Simulation summary

Y dissolved interstitially in a-SiCN:H with 21% H, charge +2, mean over cells' lowest sites | r²SCAN (remark: this method missed its lab check; the glass is a bond-switching model; the guest binds to a flaw of the glass in some cells; charge or spin leaves the guest in some cells) | nearest-neighbor distance of Y: 2.13 Å
yttrium interstitial in amorphous Zr₂Al₂O₇, charge +3, mean over cells' lowest sites | r²SCAN (remark: this method missed its lab check; a learned potential made the glass) | nearest-neighbor distance of Y: 2.17 Å
interstitial Y in PSG, P/Si = 0.125, charge +3, mean over cells' lowest sites | r²SCAN (remark: this method missed its lab check; the glass is a bond-switching model) | nearest-neighbor distance of Y: 2.13 Å
an extra Y atom in amorphous silicon oxycarbide with 9% C and no H, charge 0, mean over cells' lowest sites | r²SCAN (remark: this method missed its lab check; the glass is a bond-switching model) | nearest-neighbor distance of Y: 2.08 Å